First-principles data

Formula; Case; Theory; Remark; Result
MoBr4* → MoBr3* + Br* on Mo(110) precovered with 10.7 O/nm²; slab area 1.12 × 10⁻¹⁴ cm² per cell; RPBE//rev-vdW-DF2; "the layer has a lower arrangement that the search missed; the layer rearranges into a higher form than its reference, and a lower one may exist"; energy of the transition state relative to the gas-phase reactant -0.42 eV
reaction Ir(EtCp)(cod)* → Ir(cyclo[CCH2CH2CHCHCH2CH2CH])(EtCp)* + H* on Ir(211) precovered with 7.7 CO per nm²; 1.82 nm² cell, cod: 1,5-cyclooctadiene; r²SCAN+rVV10//rev-vdW-DF2; "the same calculation in rev-vdW-DF2 missed its lab check on clean surfaces' barriers; the barrier may be too high, as the path starts above the reactants' lowest state; any barrier to entering the layer is left out"; energy of the transition state relative to the gas-phase reactant -0.64 eV
reaction Rh(acac)(CO)2* → Rh(CH3C(O)CHC(CH2)O)(CO)2* + H* on Rh(211) precovered with 1.7 acac per nm²; 1.78 nm² cell, acac: acetylacetonate; optB88-vdW//rev-vdW-DF2; "the same calculation in rev-vdW-DF2 missed its lab check on clean surfaces' barriers; any barrier to entering the layer is left out"; energy of the transition state relative to the gas-phase reactant -2.08 eV
splitting of surface-bound SiH2Cl2 into adsorbed SiHCl2 and one hydrogen adatom on the silicon-terminated (112) face of tetragonal WSi2 precovered with 14.5 oxygen atoms per square nanometer; slab area 1.24 × 10⁻¹⁴ cm² per cell; optB88-vdW//rev-vdW-DF2; "the same calculation in rev-vdW-DF2 missed its lab check on clean surfaces' barriers; the layer has a lower arrangement that the search missed; the barrier may be too high, as the path starts above the reactants' lowest state; the surface itself rearranges; the layer rearranges into a higher form than its reference, and a lower one may exist; may include a further rebuilding of the surface"; "energy of the transition state relative to the gas-phase reactant 2.20 eV; energy of the transition state less that on the clean surface, both relative to the gas 2.32 eV"
reaction Ti(N(CH3)2)4* → Ti(CH3NCH2)(N(CH3)2)3* + H* on Si-terminated C54-TiSi2(111) precovered with 13.2 H per nm²; slab area 1.82 × 10⁻¹⁴ cm² per cell; rev-vdW-DF2; "this method missed its lab check on clean surfaces' barriers; the layer has a lower arrangement that the search missed; the surface itself rearranges; counts from the reactant's rearranged layer; the search may have missed a lower arrangement of the layer; may include a further rebuilding of the surface; any barrier to entering the layer is left out"; energy of the transition state relative to the gas-phase reactant -0.44 eV
CH3CH2I(ads) → CH2CH2I(ads) + H(ads) on Ru(0001) at a C2H5 precoverage of 4.9 nm⁻²; slab area 1.02 × 10⁻¹⁴ cm² per cell; optB88-vdW//rev-vdW-DF2; "the same calculation in rev-vdW-DF2 missed its lab check on clean surfaces' barriers; the layer has a lower arrangement that the search missed; the barrier may be too high, as the path starts above the reactants' lowest state; the search may have missed a lower arrangement of the layer; any barrier to entering the layer is left out"; energy of the transition state relative to the gas-phase reactant 0.22 eV
the reaction Ni(CH2CHCH2)(Cp)* → Ni(CH2CHCH2)* + (Cp)* on Ni/Si-terminated NiSi(111) precovered with 3.5 CH3 per nm²; 1.16 nm² cell; rev-vdW-DF2; "this method missed its lab check on clean surfaces' barriers; the barrier may be far too high, as the path may not begin at the reactant's lowest pose; the layer rearranges into a higher form than its reference, and a lower one may exist"; energy of the transition state relative to the gas-phase reactant -0.48 eV
SiHI2–H bond-breaking step SiH2I2* → SiHI2* + H* on Si-terminated t-MoSi2(112) with 1.8 C6H6 nm⁻² preadsorbed; slab area 1.65 × 10⁻¹⁴ cm² per cell; RPBE//rev-vdW-DF2; -; energy of the transition state relative to the gas-phase reactant 0.80 eV
AlH(CH3)2* ⟶ Al(CH3)2* + H* on a 2.5 nm⁻² EtCp-precovered, Al-terminated RuAl(100) surface; slab area 1.61 × 10⁻¹⁴ cm² per cell; RPBE//rev-vdW-DF2; "the layer rearranges into a higher form than its reference, and a lower one may exist; the search may have missed a lower arrangement of the layer"; energy of the transition state relative to the gas-phase reactant 1.79 eV
dissociation of adsorbed SiHCl3 into adsorbed SiCl3 and H on CO-precovered Co/Si-terminated CoSi(100) (3.4 CO/nm²); slab area 1.17 × 10⁻¹⁴ cm² per cell; r²SCAN+rVV10//rev-vdW-DF2; "the same calculation in rev-vdW-DF2 missed its lab check on clean surfaces' barriers; an earlier saddle may be higher; the slab's lower magnetic state isn't used"; energy of the transition state relative to the gas-phase reactant -1.15 eV
reaction SiH3Cl* → SiH2Cl* + H* on Si-terminated NiSi2(111) precovered with 5.2 CH2CHCH2 per nm²; slab area 1.15 × 10⁻¹⁴ cm² per cell; rev-vdW-DF2; "this method missed its lab check on clean surfaces' barriers; the layer has a lower arrangement that the search missed; the surface itself rearranges; the layer rearranges into a higher form than its reference, and a lower one may exist; the search may have missed a lower arrangement of the layer"; "energy of the transition state relative to the gas-phase reactant 1.09 eV; energy of the transition state less that on the clean surface, both relative to the gas 0.86 eV"
reaction SiH3CH3* → CH3* + SiH3* on Si-terminated PtSi(011) (axes b < a < c) precovered with 6.3 Cl per nm²; slab area 1.58 × 10⁻¹⁴ cm² per cell; rev-vdW-DF2; "this method missed its lab check on clean surfaces' barriers; only an estimate, as no saddle converged"; energy of the transition state relative to the gas-phase reactant 1.86 eV